Calculated properties

initially bare amorphous InGaZnO4, after replacing 3.4 O per nm² by 2 Cl each, reaction O(surface) + Cl2(g) → 2 Cl(surface) + 1/2 O2(g), 1.16 nm² cell by RPBE//r²SCAN+rVV10 (remark: not checked against measurements; a rebuilt layer, which a real surface needn't reach; one patch of a glass that a learned potential made) -> mean reaction energy (from zero up to this coverage) -1.13 eV